Calculated properties

| formula | symmetry | system | theory | density of states within about 0.4 eV of the Fermi level [states/eV per atom] |
|---|---|---|---|---|
| MoZrSeTe3 | P3m1, no. 156 | neutral Zr monovacancy, 24-atom supercell | TM | 0.180 |
| γ-CuTi-type AgTi | - | Cu replacing Ag, sublattice concentration 1/16 | vdW-DF2 | 0.704 |